DFT results

1. α-cristobalite SiO2(101) with 4.9 ≡Si-OH per nm² (one OH per surface Si bearing it), etch step (*O)3Si(OH) + H2O(g) + H2O(g) → (*O)2Si(OH)2 + *OH + H2O(g) (H2O breaking the Si-O back bond, with a second H2O as the proton's relay), cell area 1.63 nm²: HSE06-D3(BJ)//r2SCAN+rVV10 (remark: r2SCAN+rVV10 missed its lab check on barriers; a higher saddle may lie on the way) forward activation barrier starting from the adsorbed reactant 1.82 eV, energy of the TS referenced to the separated reactants 0.35 eV, backward barrier from the adsorbed product state 0.31 eV
2. ZnInGaO4 (R3m, No. 160), zirconium on the indium site, ordered structure, +1 charge state, defect concentration 1×10²⁰ cm⁻³, electron-phonon scattering neglected: PBEsol (partly with r2SCAN force constants) + T-matrix and Boltzmann transport (remark: the same calculation in r2SCAN missed its lab check on dopants that give free carriers; the defect's scattering is probably a little low; the change in the bonds probably reaches beyond the atoms calculated; the real, disordered material conducts heat much less well) mean defect-induced phonon scattering rate at 0.5 THz 0.0031 ns⁻¹, mean defect-induced phonon scattering rate at 1 THz 0.050 ns⁻¹, mean defect-induced phonon scattering rate at 1.5 THz 0.30 ns⁻¹, mean defect-induced phonon scattering rate at 2 THz 1.6 ns⁻¹, mean defect-induced phonon scattering rate at 3 THz 14 ns⁻¹, mean defect-induced phonon scattering rate at 4 THz 29 ns⁻¹